Q: What does ωB97X-D3(BJ) give for the gas-phase protolysis AlH(CH3)2 + (CH3)3CNH2 → AlH((CH3)3CNH)(CH3) + CH4?
A: The entropy of reaction at 298 K and 1 bar is -45.3 J/(mol K) and the zero-point energy difference (products minus reactants) is 1.0 kJ/mol.

Q: What does ωB97X-D3(BJ) give for the gas-phase ligand exchange Cu(P(CH3)3)(acac) + AlH3 → CuH(P(CH3)3) + AlH2(acac) (acac: acetylacetonate)?
A: The entropy of reaction at 298 K and 1 bar is -3.4 J/(mol K).

Task: estimate the ωB97X-D3(BJ) result for the gas-phase ligand-exchange reaction WO(CH₃)₃F + Al(CH₃)₃ → WO(CH₃)₄ + Al(CH₃)₂F.
Answer: entropy of reaction at 298 K and 1 bar -4.7 J/(mol K) and zero-point energy difference (products minus reactants) 1.7 kJ/mol

Q: What does ωB97X-D3(BJ) give for the protolytic elimination of HBr from ScHBr₂ + H₂ to form ScH₂Br in the gas phase?
A: The entropy of reaction at 298 K and 1 bar is 23.8 J/(mol K) and the zero-point energy difference (products minus reactants) is -0.5 kJ/mol.

Q: What does PBE0-D3(BJ) give for the gas-phase reaction Hf(OMe)3(OSiMe3) → Hf(OMe)3 + OSiMe3 (remark: not checked against measurements)?
A: The reaction entropy at 298 K and 1 bar is 193 J/(mol K).

Q: What does ωB97X-D3(BJ) give for the gas-phase ligand exchange SnHCl + SiH4 → SnH2 + SiH3Cl?
A: The entropy of reaction at 298 K and 1 bar is 2.0 J/(mol K) and the zero-point energy difference (products minus reactants) is -3.4 kJ/mol.

Task: estimate the ωB97X-D3(BJ) result for the protolytic elimination of HI from TaFI₄ + HF to form TaF₂I₃ in the gas phase.
Answer: entropy of reaction at 298 K and 1 bar 4.4 J/(mol K) and zero-point energy difference (products minus reactants) -6.1 kJ/mol

Task: estimate the ωB97X-D3(BJ) result for the gas-phase ligand exchange CuCl + Si(CH3)3(N(CH3)2) → Cu(N(CH3)2) + SiCl(CH3)3.
Answer: entropy of reaction at 298 K and 1 bar 10.1 J/(mol K) and zero-point energy difference (products minus reactants) -3.0 kJ/mol

Task: estimate the ωB97X-D3(BJ) result for the protolytic elimination of H₂ from SiH₂I₂ + (CH₃)₂NNH₂ to form SiHI₂NHN(CH₃)₂ in the gas phase.
Answer: entropy of reaction at 298 K and 1 bar -51.7 J/(mol K) and zero-point energy difference (products minus reactants) -20.8 kJ/mol

Q: What does ωB97X-D3(BJ) give for the vapor-phase oxidative addition (OA) step RuCl₂(CO)₂ + H₂O → RuH(OH)Cl₂(CO)₂?
A: The entropy of reaction at 298 K and 1 bar is -148.7 J/(mol K) and the zero-point energy difference (products minus reactants) is 4.6 kJ/mol.

Q: What does ωB97X-D3(BJ) give for the gas-phase ligand-exchange reaction MoH(O)₂Br + BH₃ → MoH₂(O)₂ + BH₂Br?
A: The entropy of reaction at 298 K and 1 bar is 6.3 J/(mol K) and the zero-point energy difference (products minus reactants) is 0.6 kJ/mol.

Task: estimate the ωB97X-D3(BJ) result for the gas-phase abstraction Ir(EtCp)(CO)2 + H → Ir(cyclo[C(CH2CH2)CHCHCHCH])(CO)2 + H2.
Answer: entropy of reaction at 298 K and 1 bar 24.2 J/(mol K) and zero-point energy difference (products minus reactants) -13.3 kJ/mol

Task: estimate the ωB97X-D3(BJ) result for the gas-phase ligand exchange TaH3Cp2 + AlH3 → TaH4Cp + AlH2Cp.
Answer: entropy of reaction at 298 K and 1 bar 70.6 J/(mol K) and zero-point energy difference (products minus reactants) -5.4 kJ/mol

Task: estimate the ωB97X-D3(BJ) result for the gas-phase addition MoO2Cl2 + HF → MoO(OH)Cl2F.
Answer: entropy of reaction at 298 K and 1 bar -134.8 J/(mol K) and zero-point energy difference (products minus reactants) 8.6 kJ/mol

Q: What does ωB97X-D3(BJ) give for the gas-phase ligand-exchange reaction MoHCl₃ + SiH₄ → MoH₂Cl₂ + SiH₃Cl?
A: The entropy of reaction at 298 K and 1 bar is 20.6 J/(mol K) and the zero-point energy difference (products minus reactants) is -1.0 kJ/mol.

Q: What does ωB97X-D3(BJ) give for the gas-phase protolysis Rh(hfac)(CO)2 + CH3OH → Rh(CH3O)(CO)2 + Hhfac (Hhfac: hexafluoroacetylacetone (enol), hfac: hexafluoroacetylacetonate)?
A: The entropy of reaction at 298 K and 1 bar is 44.1 J/(mol K) and the zero-point energy difference (products minus reactants) is -0.7 kJ/mol.

Q: What does ωB97X-D3(BJ) give for the ligand-exchange reaction SiH₂I₂ + Si(CH₃)₃[N(CH₃)₂] → SiHI₂N(CH₃)₂ + SiH(CH₃)₃ in the gas phase?
A: The entropy of reaction at 298 K and 1 bar is -1.2 J/(mol K) and the zero-point energy difference (products minus reactants) is 1.7 kJ/mol.

Task: estimate the ωB97X-D3(BJ) result for the gas-phase ligand-exchange reaction ZrCl₄ + In(CH₃)₃ → Zr(CH₃)Cl₃ + In(CH₃)₂Cl.
Answer: entropy of reaction at 298 K and 1 bar 8.9 J/(mol K) and zero-point energy difference (products minus reactants) -0.6 kJ/mol

Q: What does ωB97X-D3(BJ) (ωB97X-V for some structures) give for the reaction of Ni(dmap)2 with CH₃ in the gas phase to form Ni(CH₃N(CH₃)CHCH(CH₃)O)(dmap) + CH₄ (dmap: 1-dimethylamino-2-propoxide) (remark: spin-contaminated)?
A: The entropy of reaction at 298 K and 1 bar is 30.7 J/(mol K) and the zero-point energy difference (products minus reactants) is -2.3 kJ/mol.

Task: estimate the ωB97X-D3(BJ) result for the gas-phase abstraction Ru(cymene)(chd) + OH → Ru(cyclo[C(C(CH₃)₂)CHCHC(CH₃)CHCH])(chd) + H₂O (chd: 1,3-cyclohexadiene, cymene: p-cymene).
Answer: entropy of reaction at 298 K and 1 bar 18.2 J/(mol K)

Task: estimate the ωB97X-D3(BJ) result for the abstraction reaction MoI₄ + CH₃ → MoI₃ + CH₃I in the gas phase.
Answer: entropy of reaction at 298 K and 1 bar 23.5 J/(mol K) and zero-point energy difference (products minus reactants) 16.6 kJ/mol

Q: What does ωB97X-D3(BJ) give for the gas-phase reaction Rh(hfac)(CO)₂ + HCl → RhCl(CO)₂ + Hhfac (Hhfac: hexafluoroacetylacetone (enol), hfac: hexafluoroacetylacetonate)?
A: The entropy of reaction at 298 K and 1 bar is 59.2 J/(mol K) and the zero-point energy difference (products minus reactants) is 10.4 kJ/mol.

Task: estimate the ωB97X-D3(BJ) result for the gas-phase silylation Cu(dmap)2 + SiHCl3 → Cu(SiCl3)(dmap) + Hdmap (Hdmap: 1-dimethylamino-2-propanol, dmap: 1-dimethylamino-2-propoxide).
Answer: entropy of reaction at 298 K and 1 bar 41.5 J/(mol K) and zero-point energy difference (products minus reactants) 5.4 kJ/mol

Q: What does ωB97X-D3(BJ) give for the insertion channel of the gas-phase SiF₂ + WBr₅ reaction leading to W(SiBrF₂)Br₄ (remark: an atom bridges the metal and another atom in the product)?
A: The entropy of reaction at 298 K and 1 bar is -180.6 J/(mol K) and the zero-point energy difference (products minus reactants) is 7.9 kJ/mol.